First-principles data

## Sr2CaAu (Amm2, #38)
PET-OMat-S (machine-learned potential) results
average volume per atom: 40 Å³ per atom

## H5NF2 (Imm2, #44)
HSE06+BSE results
binding energy of the lowest Q = 0 exciton: 2.121 eV
photon energy of the first optically allowed exciton resonance: 7.067 eV
index of refraction at 589 nm (excitons included): 1.416
observed: H5NF2 (solid, Pmna): refractive index 1.39 (at 589 nm)

## SnSeTe (P63mc, #186), lattice parameters set to TiSeTe values
hybrid DFT (HSE06) results
calculated Eg: 0.0 eV

## SrCa2Cu (P4mm, #99)
DFT (r2SCAN) results
phonon-limited basal-plane resistivity at 300 K: 22.78 uOhm cm
c-axis electron-phonon resistivity at 300 K: 18.50 uOhm cm
electron-phonon mass enhancement parameter λ: 0.243
electron MFP at 300 K: 10.79 nm

## ordered ZrSe1.5Te0.5 (P3m1, #156)
r2SCAN+D3(BJ) results
remark: without LO-TO splitting
highest optical phonon frequency at Γ: 256 cm^-1

## HfTa3Nb2C6 (P3m1, #156)
DFT (r2SCAN) results
calculated Eg: 0.0 eV

## NaLiSn2Br6 (R3, #146), lattice parameters set to NaLiSn2Cl6 values
DFT (r2SCAN) results
remark: without LO-TO splitting
highest optical phonon frequency at Γ: 262 cm^-1

## TaPt2 (Cmcm, #63), uniaxial strain ∥ [100]: -1.5%
MACE-MPA-0 (machine-learned potential) results
remark: without LO-TO splitting
highest optical phonon frequency at Γ: 172 cm^-1